First-principles data

Crystal; System; Functional; Remark; Mean tilt of the tails from the surface normal [degrees]
4H-SiC(0001):OH, with a 1:1 ratio of OH to top-layer Si atoms; ordered monolayer of the silanetriol C7H10O3Si (O-H* + R-Si(OH)3 → O-Si(OH)2R* + H2O, R = benzyl), 4.07 molecules/nm², 2 per cell; rev-vdW-DF2; "this kind of calculation missed its lab check; on the hexagonally stacked one of this polytype's two terraces; such tilts were far too large; the silanes aren't cross-linked"; 16
clean rutile SnO2(110) slab; ordered monolayer of the carboxylic acid C13H10O2 (R-COOH → RCOO* + H*, R = biphenyl-4-yl, H* on a surface anion), 4.66 molecules/nm², 2 per cell; rev-vdW-DF2; "this kind of calculation missed its lab check; sensitive to the slab's thickness; such tilts were far too large; not every molecule is bonded to the surface; protons moved, so the layer isn't quite the equation's product"; 1